trigonal HfTe2 (hafnium(IV) telluride) (space group P-3m1)
functional: LDA
remark: doubtful: it includes the strain energy of another functional's geometry
formation energy from the elements: -0.8 eV per atom

ZnSiAsSb (space group R3m)
functional: GGA-PBE
remark: doubtful: it includes the strain energy of another functional's geometry
formation energy from the elements: 0.0 eV per atom

orthorhombic CN2Ti3 (space group Immm)
functional: GGA-PBE
remark: doubtful: it includes the strain energy of another functional's geometry
formation energy from the elements: -1.5 eV per atom

orthorhombic C2N4NbTa5 (space group Imm2)
functional: PET-OMat-S (machine-learned potential)
formation energy from the elements: -0.9 eV per atom

monoclinic AlGaO3 (space group Cc)
functional: SevenNet-0+D3(BJ) (machine-learned potential)
formation energy from the elements: -2.4 eV per atom

tetragonal LaNiSi (space group I4_1md)
functional: LDA
formation energy from the elements: -0.7 eV per atom

Bi3SbSe3Te3, 2D form
functional: SevenNet-l3i5 (machine-learned potential)
formation energy from the elements: -0.3 eV per atom

hexagonal CaCuP (space group P6_3/mmc)
functional: SevenNet-l3i5 (machine-learned potential)
formation energy from the elements: -0.9 eV per atom

monoclinic CoRuSi3WZr3 (space group Pm)
functional: GGA-PBEsol
formation energy from the elements: -0.8 eV per atom

CdZn3S2O2 (space group Amm2)
functional: LDA
formation energy from the elements: -1.1 eV per atom

orthorhombic AsGePZn (space group I2_12_12_1)
functional: PBE+D3
formation energy from the elements: -0.2 eV per atom

tetragonal O8SiSnTi2 (space group I-4m2)
functional: GGA-PBEsol
remark: doubtful: it includes the strain energy of another functional's geometry
formation energy from the elements: -2.4 eV per atom

Mg2HfTiO6 (space group R3m)
functional: GGA-PBE
formation energy from the elements: -2.8 eV per atom

triclinic Cd10Hg2SSeTe10 (space group P1)
functional: rSCAN
remark: doubtful: it includes the strain energy of another functional's geometry
formation energy from the elements: -0.5 eV per atom

cubic MgSe4Zn3 (space group P-43m)
functional: rev-vdW-DF2
formation energy from the elements: -0.8 eV per atom

chalcopyrite BCuSe2
functional: LDA
formation energy from the elements: -0.1 eV per atom